When ordered Si$_{0.5}$Ge$_{0.5}$Cl$_2$ [Pmn2$_1$] is calculated with rVV10, the volume is 28.1 Å3/atom.

When Br$_4$I$_2$K$_2$LiSc [I4/m] ((110) biaxial strain, ε = -1.5%) is calculated with PET-OMAD-S (machine-learned potential), the volume is 30.3 Å3/atom.

We ran WC on CuO [P42/mmc] (-2.4% uniaxial strain along [100]) and found that its lowest optical phonon frequency at Γ (imaginary shown as negative) is 164.9 1/cm.

We ran MS1 on the lanthanum nickel silicide LaNiSi [I4$_1$md] and found that its volume is 20.2 Å3/atom.